DFT results

1. the gas-phase protolysis IrF6 + CH3SH → Ir(CH3S)F5 + HF: PBE0-D3(BJ)//ωB97X-D3(BJ) (remark: the same calculation in ωB97M-V missed its lab check on activation energies; strong spin-orbit coupling is left out) activation enthalpy at 298 K (from separated reactants, doublet path) 51.9 kJ/mol
2. the gas-phase protolysis MoCl4 + CH3SH → Mo(CH3S)Cl3 + HCl: r²SCAN-D4//ωB97X-D3(BJ) (remark: the same calculation in ωB97M-V missed its lab check on activation energies; the saddle lies below the separated products) activation enthalpy at 298 K (from separated reactants, triplet path) 6.3 kJ/mol
3. gas-phase protolysis Ru(Me-amd)2(CO)2 + (CH3)3CNH2 → Ru((CH3)3CNH)(Me-amd)(CO)2 + HMe-amd, HMe-amd: N,N'-dimethylacetamidine, Me-amd: N,N'-dimethylacetamidinate: r²SCAN-D4//ωB97X-D3(BJ) (remark: the same calculation in ωB97M-V missed its lab check on activation energies; the saddle lies below the separated products) activation enthalpy at 298 K (from separated reactants, singlet path) -32.6 kJ/mol
4. gas-phase proton-transfer reaction WH2Cl3 + H2 → WH3Cl2 + HCl: PW6B95-D3(BJ)//ωB97X-D3(BJ) (remark: the same calculation in ωB97M-V missed its lab check on activation energies; the saddle lies below the separated products; a structure keeps a stray imaginary mode; strong spin-orbit coupling is left out) activation enthalpy at 298 K (from separated reactants, doublet path) 95.8 kJ/mol
5. gas-phase metathesis SiH2(CH3)(N(CH3)2) + Al(CH3)3 → SiH(CH3)2(N(CH3)2) + AlH(CH3)2: r²SCAN-D4//ωB97X-D3(BJ) (remark: not checked against measurements) activation enthalpy at 298 K (from separated reactants, singlet path) 37.4 kJ/mol
6. the gas-phase ligand exchange AlF3 + SiCl(CH3)3 → AlClF2 + SiF(CH3)3: r²SCAN-D4//ωB97X-D3(BJ) (remark: not checked against measurements; the saddle lies below the separated products) activation enthalpy at 298 K (from separated reactants, singlet path) -29.5 kJ/mol
7. the gas-phase protolysis RhF6 + CH3CH2OH → Rh(CH3CH2O)F5 + HF: ωB97M-V//ωB97X-D3(BJ) (remark: this method missed its lab check on activation energies) activation enthalpy at 298 K (from separated reactants, quartet path) -66.1 kJ/mol
8. gas-phase insertion pathway from NiCl2 + SiF2 to Ni(SiClF2)Cl: r²SCAN-D4//ωB97X-D3(BJ) (remark: the same calculation in ωB97M-V missed its lab check on activation energies; spin-contaminated) activation enthalpy at 298 K (from separated reactants, singlet path) 3.2 kJ/mol
9. bimolecular gas-phase abstraction step GeH3 + BBr3 → GeH3Br + BBr2: PBE0-D3(BJ)//ωB97X-D3(BJ) (remark: the same calculation in ωB97M-V missed its lab check on activation energies; the saddle lies below the separated products) activation enthalpy at 298 K (from separated reactants, doublet path) 48.3 kJ/mol
10. gas-phase oxidative addition WCp2 + GeH4 → WH(GeH3)Cp2: PW6B95-D3(BJ)//ωB97X-D3(BJ) (remark: the same calculation in ωB97M-V missed its lab check on activation energies; spin-contaminated; strong spin-orbit coupling is left out) activation enthalpy at 298 K (from separated reactants, singlet path) 16.3 kJ/mol
11. the gas-phase protolysis NbCl5 + PH3 → Nb(PH2)Cl4 + HCl: r²SCAN-D4//ωB97X-D3(BJ) (remark: the same calculation in ωB97M-V missed its lab check on activation energies) activation enthalpy at 298 K (from separated reactants, singlet path) 74.0 kJ/mol
12. gas-phase proton-transfer reaction HfI4 + PH3 → Hf(PH2)I3 + HI: ωB97M-V//ωB97X-D3(BJ) (remark: this method missed its lab check on activation energies) activation enthalpy at 298 K (from separated reactants, singlet path) 141.3 kJ/mol
13. protolytic cleavage of a ligand from RhCl3 by HN(CH3)2 yielding Rh(N(CH3)2)Cl2 and HCl in the gas phase: ωB97M-V//ωB97X-D3(BJ) (remark: this method missed its lab check on activation energies; a ground state's spin is unsure) activation enthalpy at 298 K (from separated reactants, triplet path) -16.9 kJ/mol
14. ligand redistribution SiF4(g) + GeH4(g) → SiHF3(g) + GeH3F(g): PW6B95-D3(BJ)//ωB97X-D3(BJ) (remark: not checked against measurements) activation enthalpy at 298 K (from separated reactants, singlet path) 182.1 kJ/mol
15. gas-phase proton-transfer reaction SiHI2CH3 + HI → SiHI3 + CH4: PBE0-D3(BJ)//ωB97X-D3(BJ) (remark: the same calculation in ωB97M-V missed its lab check on activation energies) activation enthalpy at 298 K (from separated reactants, singlet path) 165.8 kJ/mol
16. the gas-phase abstraction RhH(CO)4 + Br → Rh(CO)4 + HBr: r²SCAN-D4//ωB97X-D3(BJ) (remark: the same calculation in ωB97M-V missed its lab check on activation energies) activation enthalpy at 298 K (from separated reactants, doublet path) -49.6 kJ/mol
17. ligand redistribution SiH2ClCH3(g) + SiH4(g) → SiH3Cl(g) + SiH3CH3(g): ωB97M-V//ωB97X-D3(BJ) (remark: not checked against measurements) activation enthalpy at 298 K (from separated reactants, singlet path) 267.2 kJ/mol